crystal & symmetry & case & theory & formation energy from the elements [eV/atom] & experiment \\
\hline
BaGdCo₂O₅ & P4/mmm, No. 123 & - & r2SCAN meta-GGA & -2.32 & - \\
AgScP₂Se₆ & P-31c, No. 163 & - & r²SCAN+rVV10 & -0.63 & - \\
PdTe₀.₂₅Sb₀.₇₅ & P6₃/mmc, No. 194 & configurationally random alloy & r2SCAN meta-GGA & -0.41 & - \\
Zr₀.₇₄₁Te₀.₂₅₉Se₂ & P-3m1, No. 164 & configurationally random alloy & r²SCAN+rVV10 & -1.15 & - \\
AgHg₂GaS₄ & I-42m, No. 121 & - & r2SCAN meta-GGA & -0.42 & - \\
YAl₇N₈ & Cm, No. 8 & - & r2SCAN meta-GGA & -1.52 & - \\
BiLaO₂Te & I4/mmm, No. 139 & configurationally random alloy & r2SCAN meta-GGA & -2.12 & - \\
PdF2 & Pa-3 & - & r2SCAN meta-GGA & -1.41 & formation enthalpy -495 kJ/mol (cubic (fluorite-type)) \\
Mn₀.₅Rh₀.₅Sn₂ & I4/mcm, No. 140 & configurationally random alloy & r2SCAN meta-GGA & -0.16 & - \\
CdI2-type hafnium disulfide & - & - & r²SCAN+rVV10 & -1.81 & - \\
Ru₀.₇₃₃Sc₀.₂₆₇Al & Pm-3m, No. 221 & configurationally random alloy & r2SCAN meta-GGA & -0.64 & - \\
Hf₀.₉₂₅Si₀.₀₇₅O₂ & P2₁/c, No. 14 & configurationally random alloy & r2SCAN meta-GGA & -3.69 & - \\
Zn₀.₃₇₅Mg₀.₆₂₅GeAs₂ & I-42d, No. 122 & configurationally random alloy & r2SCAN meta-GGA & -0.30 & - \\
SrCuAs & P6₃/mmc, No. 194 & - & r2SCAN meta-GGA & -0.94 & - \\
SnBiAs & C2/m, No. 12 & - & r²SCAN+rVV10 & 0.03 & - \\
Ag6CoF12 & P-1 & - & r²SCAN+U & -1.47 & - \\